Simulation summary

At the HSE06 hybrid DFT level, LiAgGaAlO₄ in No. 7 shows a calculated direct gap Eg^dir of 3.33 eV and a calculated density of 4.77 g cm⁻³.
According to RPBE, the (100) surface of FeCoSi2 in P21 (remark: on (100), next to Co) has a RPBE energy of H₂ fragments coadsorbed on neighboring sites of -0.30 eV.
According to r2SCAN meta-GGA, a PtZn₃(110) slab in No. 8 has a surface energy σ of 1.35 J/m2.
According to r2SCAN+rVV10, RbNaO in No. 166 has a V/N of 20.2 Å^3/atom.
According to r2SCAN+U, Cu₃Mg₁₆O₁₉ in No. 1 has a V/N of 9.3 Å^3/atom.
According to r2SCAN meta-GGA, Ba₂SrH₄Cl₂ in No. 139 has a calculated direct gap Eg^dir of 3.59 eV.
According to r2SCAN meta-GGA, La2ScZrN4 in Imma (remark: 100% if the elements aren't told apart) has a dominant facet family's share of the equilibrium crystal shape (ECS) area of 67 %.
According to r2SCAN meta-GGA, Sr3Pd3AlH12 in R-3m has a calculated density of 4.82 g cm⁻³, a formation energy with respect to competing phases of 118 meV per atom, a cohesive energy of 3.00 eV per atom and a N(EF) of 0.11 per eV per atom.
At the r2SCAN meta-GGA level, Ni₁₅O₁₆ in No. 166 shows a calculated density of 6.65 g cm⁻³, a formation energy with respect to competing phases of 30 meV per atom, a cohesive energy of 4.85 eV per atom and a N(EF) of 0.26 per eV per atom.
According to r2SCAN meta-GGA, a ThMnNi₄(100) slab in No. 216 (remark: on (100), next to Mn, Ni and Th) has a r2SCAN N₂(g) dissociative chemisorption barrier of 0.82 eV, a r2SCAN N₂* dissociation barrier of 1.61 eV, a N₂ dissociation TS energy (r2SCAN) of 0.82 eV and a r2SCAN dissociative adsorption energy of N₂ (adjacent fragments) of -0.93 eV.
At the r2SCAN+U level, Li2MnHfO4 in P41 shows an E_f of -2.75 eV per atom.
According to r2SCAN meta-GGA, Y₁₇Zr₂N₂₁ in No. 99 has an E_f of -1.83 eV per atom.
At the r2SCAN+rVV10 level, NbReO₆ in No. 113 shows a B0 of 78 GPa.
At the r2SCAN+rVV10 level, BaMgTe2 in Fdd2 shows a calculated density of 4.63 g cm⁻³ and a cohesive energy of 3.76 eV per atom.
At the r2SCAN meta-GGA level, a KPb₃SnV₃O₁₂(0001) slab in No. 147 shows a surface energy σ of 0.24 J/m2.
According to RPBE, a Th₄Ge₃Bi(001) slab in No. 47 has a RPBE ΔE_ads(*N) of -0.88 eV.